DFT results

a single Au adatom on Rh(111) under 1.5% of biaxial compression was studied in PBEsol, where its distance to the nearest Rh atom (at the easiest hop's saddle) equals 2.58 Å, its height above the clean surface's outermost atom (at the easiest hop's saddle) equals 2.18 Å, its Bader charge (at the easiest hop's saddle) equals -0.14 e and its magnitude of its Hirshfeld spin moment (at the easiest hop's saddle) equals 0.00 μB.